AuCuSr6 (P-31c) by r2SCAN -> abs(C_Q) for Cu 1.93 MHz, highest ν_NQR(Cu) 0.965 MHz
V2Rb2Cs2O7 (C2/m) by r2SCAN -> abs(C_Q) for V 5.05 MHz, highest ν_NQR(V) 1.07 MHz